Computed values

monoclinic Mg3BeGe4P8 [C2]
functional: MACE-MPA-0 (machine-learned potential)
alloy formation enthalpy from the I-42d parent compounds MgGeP2 and BeGeP2: 36.34 meV/atom